Computed values

r²SCAN+rVV10 predicts that an isolated Ir adatom on W(110) under 1.5% biaxial compressive strain has a distance to the nearest W atom (at the easiest hop's saddle) of 2.38 Å, a height above the clean surface's outermost atom (at the easiest hop's saddle) of 1.91 Å, a Bader charge (at the easiest hop's saddle) of -0.81 e and a magnitude of its Hirshfeld spin moment (at the easiest hop's saddle) of 0.00 μB.
rev-vdW-DF2 predicts that one Ir atom adsorbed on bare β-Mo$_{2}$N-type tetragonal W$_{2}$N(001) (remark: the adatom is metastable, as it's lower once it enters or rearranges the surface; the surface is metastable, as it has a lower form) has a distance to the nearest W atom (at its lowest site) of 2.61 Å, a height above the clean surface's outermost atom (at its lowest site) of 1.43 Å, a Bader charge (at its lowest site) of -0.79 e and a magnitude of its Hirshfeld spin moment (at its lowest site) of 0.00 μB.
r²SCAN+rVV10 gives an isolated Ru adatom on Ru(0001) with 0.25 ML of W substituted into the surface layer (remark: the program warned about an electronic state; the added element's arrangement is assumed) a distance to the nearest W atom (at its lowest site) of 2.35 Å, a height above the clean surface's outermost atom (at its lowest site) of 1.78 Å, a Bader charge (at its lowest site) of -0.24 e and a magnitude of its Hirshfeld spin moment (at its lowest site) of 0.00 μB.
r²SCAN+rVV10 gives a single ruthenium adatom on bare WC(0001) ending in W a distance to the nearest W atom (at its lowest site) of 2.47 Å, a height above the clean surface's outermost atom (at its lowest site) of 1.83 Å, a Bader charge (at its lowest site) of -0.60 e and a magnitude of its Hirshfeld spin moment (at its lowest site) of 0.66 μB.
r²SCAN+rVV10 predicts that a single O adatom on monolayer WSe2 has a distance to the nearest W atom (at its lowest site) of 1.98 Å, a height above the clean surface's outermost atom (at its lowest site) of -1.67 Å, a Bader charge (at its lowest site) of -1.19 e and a magnitude of its Hirshfeld spin moment (at its lowest site) of 0.00 μB.
r²SCAN+rVV10 gives Mo on Ta(110)-supported pseudomorphic bilayer W (one adatom) (remark: the added element's arrangement is assumed) a distance to the nearest W atom (at its lowest site) of 2.45 Å, a height above the clean surface's outermost atom (at its lowest site) of 1.76 Å, a Bader charge (at its lowest site) of -0.15 e and a magnitude of its Hirshfeld spin moment (at its lowest site) of 0.00 μB.
r²SCAN+rVV10 gives a single Cu adatom on Mo(110) with W in a quarter of its top layer (remark: the added element's arrangement is assumed) a distance to the nearest W atom (at its lowest site) of 2.49 Å, a height above the clean surface's outermost atom (at its lowest site) of 1.88 Å, a Bader charge (at its lowest site) of -0.27 e and a magnitude of its Hirshfeld spin moment (at its lowest site) of 0.00 μB.